When sulfur on a lattice site (S_Ge) in Ge is calculated with DD-RSH-CAM, the shortest S–Ge separation, defect charge -2 is 2.27 Å and the magnitude of the S displacement from its lattice site for defect charge -2 is 1.59 Å.